First-principles data

[optB88-vdW//r²SCAN+rVV10] bare copper(111), reaction Co(CO)3(NO) → Co(CO)2(NO)* + CO* at a full inhibitor layer of aniline (bound by aniline → C6H6N* + ½ H2; 5.4 per nm²), less one molecule per cell,, 1.48 nm² supercell (remark: not checked against measurements): reaction energy (from the separated reactants to the adsorbed products) = 1.25 eV
[transition-state theory on HSE06-D3(BJ)//r²SCAN+rVV10] amorphous HfO2 with 6.7 OH per nm², tetrakis(dimethylamido)hafnium adsorbed on a full inhibitor layer of 1,2,4-triazole (bound by triazole + OH* → C2H2N3* + H2O; 4.2 per nm²), less one molecule per cell,, 1.19 nm² cell (remark: not checked against measurements; one patch of a glass that a learned potential made; with estimated vibrations): log10 of the rate constant of molecular desorption in s⁻¹ (150 °C) = 11.0
[transition-state theory on optB88-vdW//r²SCAN+rVV10] bare tungsten(110), reaction MoCl5 → MoCl4* + Cl* at a full inhibitor layer of 1,2-ethanedithiol (bound by ethanedithiol → C2H5S2* + ½ H2; 3.4 per nm²), less one molecule per cell,, in-plane cell area 1.48 nm², pressure of the gas 10 Pa (remark: not checked against measurements; an unconfirmed saddle; other bonds change too; the inhibitors move aside, over an unknown barrier; the product can fall back, so it assumes a further step that takes 1 s; with estimated vibrations): log10 of the net rate per site in s⁻¹, ignoring competing reactions (250 °C) = 3.8, log10 of the net rate per site in s⁻¹, ignoring competing reactions (400 °C) = 3.2, log10 of the net rate per site in s⁻¹, ignoring competing reactions (550 °C) = 2.9
[r²SCAN+rVV10] methyl-terminated amorphous SiO2 with residual OH (2.8 Si-CH3 and 1.4 OH per nm²), a model of SiOCH, reaction O-[C3H9Si]* + TiI4 → O-TiI3* + [C3H9Si]I at a full inhibitor layer of (dimethylamino)trimethylsilane (bound by SiMe3(NMe2) + H* → SiC3H9* + C2H7N; 0.7 per nm²), 1.45 nm² supercell (remark: one patch of a glass that a learned potential made; the slab may have a lower form): Bader charge of the reacting O atom at the transition state = -1.55 e, Bader charge of the reacting Si atom at the transition state = 2.77 e, Bader charge of the reacting Ti atom at the transition state = 1.80 e, Bader charge of the reacting I atom at the transition state = -0.46 e
[transition-state theory on r²SCAN+rVV10] clean (100) surface of TiN, reaction [CH3O3S]* + MoO2Cl2 → Cl* + [CH3O3S]MoO2Cl* at a full inhibitor layer of methanesulfonic acid (bound by MeSO3H → CH3SO3* + ½ H2; 5.6 per nm²), in-plane cell area 1.78 nm², pressure of the gas 10 Pa (remark: not checked against measurements; from a constrained structure, not a true saddle; its electronic state is in doubt; with estimated vibrations): Arrhenius activation energy of the reaction from the adsorbed state (400 °C) = 4.40 eV, log10 of the prefactor of the reaction from the adsorbed state in s⁻¹ (400 °C) = 10.5, log10 of the rate constant of the reaction from the adsorbed state in s⁻¹ (400 °C) = -22.4
[transition-state theory on optB88-vdW//r²SCAN+rVV10] bare ruthenium(0001), reaction HfCp(NMe2)3 → Hf(C5H5)(NMe2)2* + NMe2* (HfCp(NMe2)3 = (cyclopentadienyl)tris(dimethylamido)hafnium) at a full inhibitor layer of benzenethiol (bound by PhSH → C6H5S* + ½ H2; 1.9 per nm²), in-plane cell area 1.57 nm², pressure of the gas 10 Pa (remark: not checked against measurements; the inhibitors move aside, over an unknown barrier; with estimated vibrations): log10 of the rate constant of the reaction from the adsorbed state in s⁻¹ (250 °C) = -11.3
[transition-state theory on rev-vdW-DF2//r²SCAN+rVV10] Cl- and NH-capped β-Si3N4(0001) (6.0 and 6.0 sites/nm², respectively), reaction Cl* + Hf(NEtMe)4 → NEtMe* + HfCl(NEtMe)3 (Hf(NEtMe)4 = tetrakis(ethylmethylamido)hafnium), in-plane cell area 1.50 nm², pressure of the gas 10 Pa (remark: this method missed its lab check on sticking probabilities): log10 of the net rate per site in s⁻¹, ignoring competing reactions (150 °C) = -30.0, log10 of the net rate per site in s⁻¹, ignoring competing reactions (250 °C) = -25.5, log10 of the net rate per site in s⁻¹, ignoring competing reactions (350 °C) = -22.4, log10 of the net rate per site in s⁻¹, ignoring competing reactions (450 °C) = -20.2
[transition-state theory on optB88-vdW//r²SCAN+rVV10] W native oxide, modeled as a-WO3 with 4.1 OH/nm², HfCl4 adsorbed on a full inhibitor layer of trimethoxy(propyl)silane (bound by Si(nPr)(OMe)3 + H* → SiC5H13O2* + CH4O; 2.0 per nm²), in-plane cell area 1.46 nm², pressure of the gas 10 Pa (remark: not checked against measurements; one patch of a glass that a learned potential made; with estimated vibrations): log10 of the equilibrium fractional coverage by the intact molecule, ignoring reactions (250 °C) = -4.6